DFT results

| Formula | Space group | Case | Theory | Remark | Result | expt. |
|---|---|---|---|---|---|---|
| CaMnF6 | C2/m | - | hybrid DFT (HSE06) | - | largest spin moment on one atom 2.863 μB; energy relative to the R-3 structure 0.19 meV/atom | - |
| monoclinic Au1 Co1 Na2 O4 | Pm | under 8 GPa pressure | vdW-DF-C09 | - | largest spin moment on one atom 1.467 μB | - |
| Sn2VMo2Te10 | P-3m1 | - | hybrid DFT (HSE06) | - | largest spin moment on one atom 1.982 μB | - |
| monoclinic Co1 Rh5 | P2/m | spin spiral with a rotation angle of 120° | DFT (LDA) | - | largest spin moment on one atom 1.540 μB; energy relative to the parallel start 6.296 meV per Co atom | - |
| Ba2FePtN | P4/mmm | at 4 GPa | optB88-vdW | doubtful: differences from other cells or methods may come from unequal k-meshes, smearings or other settings | largest spin moment on one atom 2.267 μB | - |
| monoclinic Br1 Mn1 S2 Sb1 | C2/m | - | DFT (LDA) | - | largest spin moment on one atom 4.648 μB | - |
| monoclinic F8 Mn1 O2 V2 | C2/m | under 1 GPa pressure | r2SCANh | - | largest spin moment on one atom 4.553 μB | - |
| trigonal Ca3 Fe1 Nb2 O9 | P-3m1 | under 12 GPa pressure | optB88-vdW | - | largest spin moment on one atom 0.000 μB | - |
| monoclinic Cr1 Pd2 Te4 | C2/m | two-up, two-down spin sequence | DFT (LDA) | - | largest spin moment on one atom 2.209 μB; energy relative to the parallel start 16.86 meV per Cr atom | - |
| V2RhSbO6 | P1 | - | PBE+U | - | largest spin moment on one atom 1.900 μB | - |
| hexagonal Al3 Fe1 Zr2 | P63/mmc | - | DFT (LDA) | not the ground state; doubtful | largest spin moment on one atom 0.002 μB | - |
| monoclinic Ba1 I4 V1 | P2/m | magnetic ordering: UUD | HSE06+D3(BJ) | - | largest spin moment on one atom 2.689 μB; energy relative to the parallel start -0.333 meV per V atom | - |
| monoclinic Cs1 O3 Ru1 | P21/c | - | r2SCAN0 | not the ground state; doubtful | largest spin moment on one atom 0.671 μB | - |
| monoclinic Mo1 O5 P1 | C2/c | - | PBEsol+SOC | - | largest spin moment on one atom 0.847 μB; largest orbital moment on one atom, in size 0.052 μB | - |
| hexagonal C1 Na1 O5 Pu1 | P63/mmc | ε_biax = +2.4% in the (11-20) plane | DFT-PBEsol | - | largest spin moment on one atom 2.364 μB; energy relative to the unstrained cell 3.638 meV/atom; mean in-plane stress, positive in tension 1.825 GPa | - |
| trigonal Co1 F3 Rb1 | P-3m1 | - | PBE+U | - | largest spin moment on one atom 2.820 μB | Co1 F3 Rb1 (phase not stated): ordered moment = 3 μB (for Co, 4.2 K) |
| trigonal Br6 Cr1 Cs2 Li1 | P-3m1 | magnetic ordering: UUD | MS-PBEl | - | largest spin moment on one atom 2.965 μB; energy relative to the parallel start -0.566 meV per Cr atom | - |
| rhombohedral Fe3 Ge2 | R-3m | magnetic ordering: UUD | DFT-PBEsol | doubtful | largest spin moment on one atom 1.681 μB; energy relative to the parallel start 189.2 meV per Fe atom; spin polarisation near the Fermi level 6.28 % | - |
| tetragonal As2 Cl1 Ho1 O4 | P4/mmm | - | hybrid DFT (HSE06) | - | largest spin moment on one atom 3.951 μB | - |
| trigonal C1 Er2 F2 | P-3m1 | - | hybrid DFT (HSE06) | - | largest spin moment on one atom 2.761 μB | - |
| wolframite-type FeNbO4 | - | ε_biax = +2% in the (001) plane | LDA+U | - | largest spin moment on one atom 4.207 μB | - |
| monoclinic Br1 Cr1 Se1 | C2/m | magnetic ordering: UUD | rVV10 | - | largest spin moment on one atom 2.738 μB; energy relative to the parallel start 47.65 meV per Cr atom | - |
| rhombohedral La2 Mn1 O6 Zn1 | R-3 | - | hybrid DFT (HSE06) | - | largest spin moment on one atom 2.732 μB | - |
| rhombohedral Hf2 Mo2 O10 Ti1 | R3m | - | MS1 | - | largest spin moment on one atom 1.778 μB | - |